First-principles data

When the (100) surface of Zr4AgCu (space group C2/m) (17.1 Å film) is calculated with DFT-LDA (remark: doubtful: it includes the strain energy of another functional's geometry), the surface energy is 2.43 J m-2.
When the (100) surface of Co$_2$NiPt$_3$ (space group C2/m) (13.1 Å thick layer) is calculated with GGA-PBEsol, the surface energy is 2.08 J m-2.
We ran vdW-DF-cx on the (110) surface of AlF$_4$Li (space group P-43m) (11.7 Å thick layer) and found that its surface energy is 0.51 J m-2.
When the (0001) surface of TaSi (space group P63/mmc) (9.8 Å film) is calculated with DFT-LDA, the surface energy is 1.52 J m-2.